DFT results

Co7Cu in Imm2, (100) surface, 4.9 Å film by DFT-PBEsol => magnetic moment 1.54 Bohr magnetons per atom